We ran r2SCAN+rVV10 on t-BaTiO3, 180° domain wall, (110) wall plane (ε_xx = ε_yy = -3%, polar axis along z) and found that its mean bond length of Ba (inside a domain) is 2.831 Å, its mean bond length of Ti (inside a domain) is 1.913 Å, its mean bond length of Ba (at the wall) is 2.830 Å, its mean bond length of Ti (at the wall) is 1.913 Å, its mean bond length of Ba (at the moving wall's transition state) is 2.829 Å and its mean bond length of Ti (at the moving wall's transition state) is 1.944 Å.
When Ba-doped SrTiO3 perovskite (3 Ba replacing Sr per 4 f.u.) (lowest arrangement found, (001) film at -3% biaxial strain, space group P4mm) is calculated with r2SCAN+rVV10 (remark: not checked against measurements; for one orientation of the dopants), the mean bond length of Ba is 2.795 Å, the shortest bond of Ba is 2.733 Å, the effective coordination number of Ba is 11.6, the largest displacement of Ba from its ideal site is 0.15 Å, the mean bond length of Sr is 2.752 Å and the shortest bond of Sr is 2.665 Å.
When perovskite BaSnO3 ((001) film at -2% biaxial strain, space group I4/mcm) is calculated with r2SCAN+rVV10 (remark: not checked against measurements), the mean bond length of Ba is 2.883 Å, the shortest bond of Ba is 2.846 Å, the effective coordination number of Ba is 11.9, the largest displacement of Ba from its ideal site is 0.00 Å, the mean bond length of Sn is 2.041 Å and the shortest bond of Sn is 2.021 Å.
When perovskite-phase BaZrO3 (biaxially strained (001) film, ε = 0%, space group I4/mcm) is calculated with r2SCAN+rVV10 (remark: not checked against measurements; its symmetry isn't settled), the mean bond length of Ba is 2.961 Å, the shortest bond of Ba is 2.904 Å, the effective coordination number of Ba is 11.9, the largest displacement of Ba from its ideal site is 0.00 Å, the mean bond length of Zr is 2.099 Å and the shortest bond of Zr is 2.098 Å.